First-principles data

polar orthorhombic HfO$_2$ (space group Pca2_1) with 3.12% of the cations replaced by La and 1.56% of the anions replaced by F (fully relaxed, one Hf$_{31}$LaO$_{63}$F special quasirandom structure (SQS), single-domain, x_1 along the long axis and x_3 along P, with P referenced to fluorite) was studied in DFT-HSE06 (remark: not checked against measurements), where its elastic constant C11 equals 366 GPa, its elastic constant C22 equals 410 GPa, its elastic constant C33 equals 399 GPa, its elastic constant C23 equals 133 GPa, its elastic constant C13 equals 105 GPa and its elastic constant C12 equals 142 GPa.
The reaction MoO2Cl2 → MoO2Cl* + Cl* at a full inhibitor layer of acetylacetone (enol) (bound by Hacac + OH* → C5H7O2* + H2O; 3.3 per nm²), less one molecule per cell, on amorphous HfO$_2$ with 6.7 OH/nm² (1.19 nm² supercell) was studied in rev-vdW-DF2//r2SCAN+rVV10 (remark: not checked against measurements; one patch of a glass that a learned potential made), where its reaction energy (from the separated reactants to the adsorbed products) equals -0.89 eV.
O$_2$/Ni(111) was studied in r2SCAN+rVV10//rev-vdW-DF2 (remark: the same calculation in rev-vdW-DF2 missed its lab check), where its adsorption energy (negative if bound) equals -1.82 eV and its formation energy (against H2O(g) and H2(g)) equals 3.14 eV.
A Zn atom (bonded to 4 O; 3.67 Å from the defect) at an O vacancy holding one H (charge -1; as H on metal; the missing O was bonded to 1 In and 2 Ga; nearest metals Ga at 1.5 Å, Ga at 1.7 Å, In at 2.7 Å, Zn at 3.1 Å and In at 3.5 Å) in amorphous InGaZnO_x (In/Ga/Zn molar ratio 1/3/2) was studied in LAK on r2SCAN geometries (remark: such values missed their lab check; a learned potential made the glass; metals trap two of the electrons, and in HSE06 such forms are almost never as stable as charge +1), where its quadrupole coupling C_Q of ⁶⁷Zn equals -30.1 MHz.
Within r2SCAN+rVV10, a free-standing wurtzite (P6_3mc) AlN(0001) slab with 6 cation layers (NH$_2$⁻/H⁺ adsorbed on the positive/negative polar surface, 2 of each per 2×2 supercell of area 33 Å²) (remark: not checked against measurements; includes the effect of the field from its faces' net charge) is found to have an excess stress per face along the cell's 6.20 Å edge (positive if tensile) of -2.89 N/m, an excess stress per face perpendicular to the cell's 6.20 Å edge (positive if tensile) of -4.56 N/m and a magnitude of the shear excess stress per face along the cell's 6.20 Å edge of 0.03 N/m.
Within ωB97M-V//PBE0-D3(BJ), the gas-phase reaction ZnCl(NHiPr) → ZnCl(NH2) + propene (remark: not checked against measurements) is found to have a reaction enthalpy at 298 K of 63.1 kJ/mol, a Gibbs energy of reaction at 298 K and 1 bar of 12 kJ/mol, a Gibbs energy of reaction at 500 K and 1 bar of -24 kJ/mol and a Gibbs energy of reaction at 700 K and 1 bar of -60 kJ/mol.
Within DFT-HSE06, an As–F defect pair (As$_{\mathrm{Si}}$–F$_{\mathrm{O}}$) in α-quartz silica (space group P3$_2$21) (charge +1, spin 1/2, about C1 symmetry, nucleus: F with 1 Si at 1.58 Å, part of the defect, 2.97 Å from the atom with the most spin) (remark: this charge is never the stable one) is found to have a net spin on the atom (in its Voronoi cell) of 0.001 electrons.
the reaction Mo(CH2CHCH2)Cp(CO)2* → MoCp(CO)2* + CH2CHCH2* on Mo(110) was studied in rev-vdW-DF2 (remark: this method missed its lab check; it probably has a faster way to split; only an estimate, as no saddle converged), where its activation barrier from the adsorbed reactant equals 0.14 eV and its energy of the transition state relative to the gas-phase reactant equals -5.04 eV.
An O atom (in ClMoO2; bonded to Mo, and to Ti of the surface; one of 2 alike) of the adsorbed product of the step MoO2Cl2 → MoO2Cl* + Cl* on clean TiN(100) (adsorbate coverage of 0.86 per nm²) was studied in r2SCAN+rVV10 (remark: the product may have lower forms), where its bond length O-Mo equals 1.87 Å, its bond length O-Ti (to the surface) equals 1.89 Å and its height above the adsorbate-free surface's top heavy atom equals 2.1 Å.
Within TASK, H_i near the Si$_3$N$_4$/Al$_{0.25}$Ga$_{0.75}$N interfaces (polar faces of Al$_{0.25}$Ga$_{0.75}$N) (1.4 Å into the amorphous Si3N4 from interface 1, the metal face, (0001), of Al0.25Ga0.75N against Si3N4, bonded to 1 N at charge +1, bonded to 1 Si at charge -1) (remark: one site in one model; shallow levels aren't counted; the defect moves or rebonds away from this site) is found to have a stable charge with the Fermi level at the VBM of Al0.25Ga0.75N of 1 e and a stable charge with the Fermi level at the CBM of Al0.25Ga0.75N of -1 e.
Within rev-vdW-DF2, *SiCl$_2$F$_2$ → *SiClF$_2$ + *Cl on C54-TiSi$_2$(111) (Si-terminated) (remark: this method missed its lab check) is found to have an activation barrier from the adsorbed reactant of 0.60 eV and an energy of the transition state relative to the gas-phase reactant of 0.29 eV.
Within r2SCAN on HSE06 geometries, a Fe substitutional on Al (Fe$_{\mathrm{Al}}$) in alpha-alumina (charge +2, spin 3/2, about C3 symmetry, nucleus: O with 4 Al at 1.84 to 2.00 Å, 3.48 Å from the atom with the most spin, mean of 3 alike) (remark: in a test radical the isotropic part was over 25% off the all-electron value) is found to have an isotropic ¹⁷O hyperfine coupling a of -1.01 MHz and an axial ¹⁷O hyperfine coupling b (A∥ = a + 2b) of -0.93 MHz.
Within one-shot HSE06 on r2SCAN+rVV10 orbitals and geometries, a free-standing HfO$_2$ slab (parent phase: monoclinic P21/c, orientation: (-111), cation layers: 6) (bare, doped with 1 Al for Hf and 1 interstitial H per 44 Å² cell, dopants in the outermost cation layer) (remark: not checked against measurements; the k-mesh can miss a band edge) is found to have an ionisation energy (face near the dopants) of 7.31 eV, an ionisation energy (far face) of 7.60 eV, an electron affinity (face near the dopants) of 1.90 eV, an electron affinity (far face) of 2.20 eV and a computed band gap (counting any surface states) of 5.40 eV.
Within r2SCAN+rVV10, a vacuum-separated ZrO$_2$ (011) slab containing 8 cation planes and constructed from the non-centrosymmetric orthorhombic structure (space group Pca2_1) (polar axis ∥ c, double-sided HF adsorption at 1 per 38 Å² per face) (remark: not checked against measurements; it may have no barrier to the lower form; sensitive to the arrangement of H; only metastable) is found to have a vacuum level at the polarization's positive face minus that at its negative face of -1.79 eV.
Cl_1 on monolayer MoS$_2$ was studied in HSE06+D3(BJ)//r2SCAN+rVV10 (remark: not checked against measurements), where its adsorption energy from the free atom (negative if bound) equals -0.802 eV.
Within r2SCAN-D4//PBE0-D3(BJ), the gas-phase reaction SbI2 → SbI + I is found to have a bond dissociation enthalpy at 298 K of 201.9 kJ/mol.